Computed values

S₂TeZn₃ (101̄0) (P6₃mc), 6.8 Å slab | DFT (PBEsol) | conduction band minimum below the vacuum level 4.01 eV
F₆NiSn₂ (101̄0) (P3̄), 20.3 Å slab | r2SCAN meta-GGA | conduction band minimum below the vacuum level 3.77 eV
HgO₂Rb₂ (110) (I4/mmm), 5.8 Å slab | DFT (PBEsol) | conduction band minimum below the vacuum level 1.53 eV
WMoO6 (Pm), sheet, 2 layers | DFT-LDA (remark: doubtful) | conduction band minimum below the vacuum level 8.30 eV
Cl₂H₂MnO (100) (Pnma), 4.4 Å slab | HSE06 hybrid DFT | conduction band minimum below the vacuum level 2.24 eV
Hf₄S₈Se₂V (Cm), two-dimensional (2D) nanosheet, number of layers: 2 | HISS (remark: doubtful: the reference from which the result counts may be unsound) | conduction band minimum below the vacuum level 5.60 eV
HfO₄V (100) (C2/m), 6.0 Å slab | vdW-DF-cx | conduction band minimum below the vacuum level 4.27 eV
TlAsTe2 (R3m), (11-20) surface, 6.2 Å film | BEEF-vdW | conduction band minimum below the vacuum level 4.24 eV
Bi₂Po₃ (R3̄m), two-dimensional (2D) nanosheet, number of layers: 3 | r2SCAN+D3(BJ) | conduction band minimum below the vacuum level 4.54 eV
Cl₃Co (R3̄), two-dimensional (2D) nanosheet, number of layers: 3 | DFT-LDA | conduction band minimum below the vacuum level 5.68 eV
BiCuS₃Sr (010) (P2₁/m), 7.9 Å slab | DFT (PBEsol) | conduction band minimum below the vacuum level 3.44 eV
Ga4N2PAs (Cm), (010) surface, 5.3 Å film | HSE06 hybrid DFT | conduction band minimum below the vacuum level 4.11 eV
SnGeO3 (R-3), sheet, 2 layers | r2SCAN+rVV10 | conduction band minimum below the vacuum level 2.66 eV
RhS₃Sb (P2₁/m), two-dimensional (2D) nanosheet, number of layers: 2 | DFT-LDA | conduction band minimum below the vacuum level 4.98 eV
ScOCl (Pmmn), sheet, 1 layer | rVV10 | conduction band minimum below the vacuum level 4.18 eV
BiO₃Y (101̄1) (R3̄), 9.8 Å slab | WC | conduction band minimum below the vacuum level 2.93 eV